amorphous mixed oxide of indium, gallium and zinc in the atomic proportions 2:3:1, O atom (bonded to 1 In and 2 Ga; 2.68 Å from the defect) at an O vacancy (charge +2; the missing O was bonded to 1 In and 2 Ga; nearest metals In at 2.0 Å, Ga at 2.3 Å, Ga at 2.5 Å, Ga at 3.5 Å and Ga at 3.7 Å) / r²SCAN (remark: not checked against measurements; a learned potential made the glass; includes a lasting rearrangement of the glass; without the cell's charged background, about 0.2 eV higher per unit of positive charge; with the core hole its sign may differ) / initial-state O 1s binding-energy shift (relative to its element's mean in the defect-free film) -0.30 eV / initial-state O 1s binding-energy shift (relative to the same atom without the defect) -0.04 eV
In-Zn-O in the amorphous phase (In:Zn at. ratio 1:2), O atom (bonded to 3 In and 1 Zn; 3.20 Å from the defect) at an O vacancy with one H 2.5 Å away (charge -1; as H on metal; the missing O was bonded to 1 In and 3 Zn; the metals nearest to the vacant site are In at 1.6 Å, Zn at 1.8 Å, Zn at 1.8 Å, Zn at 2.1 Å and In at 3.4 Å) / r²SCAN (remark: not checked against measurements; a learned potential made the glass; it may ionize in a larger cell; metals trap two of the electrons, and in HSE06 such forms are almost never as stable as charge +1; without the cell's charged background, about 0.2 eV higher per unit of positive charge; with the core hole its sign may differ) / initial-state O 1s binding-energy shift (relative to its element's mean in the defect-free film) -0.05 eV / initial-state O 1s binding-energy shift (relative to the same atom without the defect) -0.28 eV